First-principles data

When Zn2SiO4 (zinc orthosilicate) (space group #122) is calculated with r²SCAN+rVV10, the modulus of rigidity (G) is 44 GPa and the modulus of elasticity in tension is 122 GPa.
When CuCd2GaSe2S2 (space group Cm) is calculated with r²SCAN+rVV10, the calculated band gap Eg is 0.06 eV.
We ran r²SCAN+rVV10 on InAl7Si16O40(O2)4 (space group #1) and found that its crystal density is 2.87 g/cc, its E_hull (compound itself excluded from the hull) is 103 meV per atom and its atomisation energy per atom is 6.20 eV per atom.
We ran r²SCAN on Ba8Sr2PdAu3O16 (space group #115) and found that its crystal density is 7.27 g/cc, its E_hull (compound itself excluded from the hull) is 62 meV per atom and its atomisation energy per atom is 4.74 eV per atom.
We ran r²SCAN on interstitial H in HfTi4N4 (space group I4/m) and found that its binding energy (BE) of one additional H atom is 0.31 eV, its lattice volume expansion due to a single hydrogen interstitial is 0.0 Å3 and its change in total magnetic moment of the cell on adding one H atom is 0.00 μB.
We ran r²SCAN+U+rVV10 on Magnéli phase V7O13 and found that its K0 is 213 GPa.
We ran r²SCAN on PdGa7Rh8F48 (space group #148) and found that its volume is 11.7 Å³/atom.
We ran r²SCAN+rVV10 on a CuMgO2(10-1) slab (space group #12) and found that its specific surface energy is 0.90 J/m².
We ran r²SCAN on Zr4BN (space group #74) and found that its crystal density is 6.12 g/cc, its E_hull (compound itself excluded from the hull) is 51 meV per atom, its atomisation energy per atom is 6.53 eV per atom and its DOS at the Fermi level is 0.34 per eV per atom.
When Zr6C5O (space group #12) is calculated with r²SCAN, the volume is 12.9 Å³/atom.
When Y on V's site in ilmenite-type CuVO3 (space group R-3) is calculated with the study of a defect (r²SCAN, against HSE06's band edges), the defect formation energy for a midgap Fermi level, minimized over the allowed atomic chemical potentials is 3.18 eV.
When D022 WNi3 is calculated with r²SCAN, the net magnetization is 0.00 μB per atom.
When an AgCdAlTe3(51-2) slab (space group #8) is calculated with r²SCAN+rVV10, the specific surface energy is 0.40 J/m².